Calculated properties

Crystal  System  Method  Remark  Result
LaAlO₃ (amorphous)  reaction Al-O + NH3 → Al-NH2 + H-O of one molecule with one Al-O bond, local environment of one typical 1.76 Å bond: 4 O around the attacked Al, 2 Al and 1 La around the leaving O, whose remaining bonds make 120° and 134° with that bond  rev-vdW-DF2 on r2SCAN+rVV10 geometries  barely checked against measurements; a learned potential made the glass; other bonds change too; probably about 0.2 eV too low, to judge by coupled cluster on molecules; the search is unsure in glasses with a metal; the attacked bond doesn't fully break  transition-state energy (relative to the free gas and the empty glass) 2.06 eV; activation barrier (from the molecule's lowest state beside the bond) 0.18 eV
Y₂Si₂O₇ (amorphous)  reaction Y-O + NH3 → Y-NH2 + H-O of one molecule with one Y-O bond, for one 2.37 Å Y–O linkage taken as typical, its attacked Y having 7 bonds to O and its outgoing O having 1 to Si and 2 to Y, at 87° and 129° to the linkage  r2SCAN on r2SCAN+rVV10 geometries  barely checked against measurements; a learned potential made the glass; other bonds change too; probably about 0.2 eV too low, to judge by coupled cluster on molecules; the search is unsure in glasses with a metal; the attacked bond doesn't fully break  transition-state energy (relative to the free gas and the empty glass) 2.77 eV; activation barrier (from the molecule's lowest state beside the bond) 0.71 eV
borophosphosilicate glass with a 3:2:14 molar ratio of boron to phosphorus to silicon (model composition Si₂₈B₆P₄O₇₅)  reaction P=O + HCl → P(Cl)-OH of one molecule with one P=O bond, lowest value found among bonds of this type  r2SCAN on r2SCAN+rVV10 geometries  barely checked against measurements; the glass is a bond-switching model; probably about 0.2 eV too low, to judge by coupled cluster on molecules; the molecule may have easier ways to react  transition-state energy (relative to the free gas and the empty glass) 0.79 eV
amorphous SiO2 with one OH group to six Si (modelled as Si36O75H6)  reaction Si-O + HBr → Si-Br + H-O of one molecule with one Si-O bond, mean over 3 typical bonds  r2SCAN on r2SCAN+rVV10 geometries  barely checked against measurements; the glass is a bond-switching model; probably about 0.2 eV too low, to judge by coupled cluster on molecules; at some sites the attacked bond doesn't fully break; at some sites a higher saddle may lie on the way  transition-state energy (relative to the free gas and the empty glass) 2.15 eV; activation barrier (from the molecule's lowest state beside the bond) 1.76 eV
α-cristobalite SiO₂(101) surface with 4.9 single silanol groups/nm²  reaction Ga-O-H* + Ti(OMe)4 → Ga-O-Ti(OMe)3* + MeOH (next cycle's ligand exchange; following O-H* + GaMe3 → O-GaMe2* + CH4 and then O-GaMe2* + H2O → O-GaMe(OH)* + CH4 and then O-GaMe(OH)* + H2O → O-Ga(OH)2* + CH4; the grafted Ga is bonded to one O and one OH of the surface), computational cell spanning 1.63 nm^2  HSE06-D3(BJ)//r2SCAN+rVV10  r2SCAN+rVV10 missed its lab check on barriers; the reference surface relaxed to a lower form; the starting fragment isn't quite the equation's  transition-state energy (relative to the separated reactants) -1.04 eV; reverse barrier (from the adsorbed products) 0.21 eV
(0001) surface of β-Si₃N₄ terminated by NH₂ (6.0 nm⁻²) and NH (6.0 nm⁻²)  etch step (*N)2SnF2 + HF(g) + H2O(g) → (*N)SnF3···*NH + H2O(g) (HF adding across the Sn-N back bond, with H2O as the proton's relay; once the site has reacted with 1 HF; Sn in place of the reacting Si atom; the site also has a dative bond to *NH2), lateral cell size: 1.50 nm²  r2SCAN+rVV10  this method missed its lab check on barriers  transition-state energy (relative to the separated reactants) -0.92 eV; reverse barrier (from the adsorbed products) 0.72 eV; overall barrier (largest rise from any state to a later one, desorption included) 0.68 eV
amorphous SiBCN with 8% H (modelled as Si28B24N54C8H10)  reaction B-N + HBr → B-Br + H-N of one molecule with one B-N bond, mean over 2 typical bonds  PBE0-D3(BJ) on r2SCAN+rVV10 geometries  barely checked against measurements; the glass is a bond-switching model; this glass's gap and easiest reactions may be those of defects; probably about 0.2 eV too low, to judge by coupled cluster on molecules; many such bonds gave no path; the molecule may have easier ways to react; at some sites the attacked bond doesn't fully break  transition-state energy (relative to the free gas and the empty glass) 2.02 eV; activation barrier (from the molecule's lowest state beside the bond) 1.51 eV
Si-rich a-SiN:H with 13 at.% H (Si₅₂N₅₆H₁₆ model)  reaction Si-H + HBr → Si-Br + H2 of one molecule with one Si-H bond, one site selected as typical, initial bond length 1.49 Å, attacked Si linked to 2 H and 2 N, leaving-group H to 1 Si  PBE0-D3(BJ) on r2SCAN+rVV10 geometries  barely checked against measurements; the glass is a bond-switching model; probably about 0.2 eV too low, to judge by coupled cluster on molecules  transition-state energy (relative to the free gas and the empty glass) 1.12 eV; activation barrier (from the molecule's lowest state beside the bond) 0.31 eV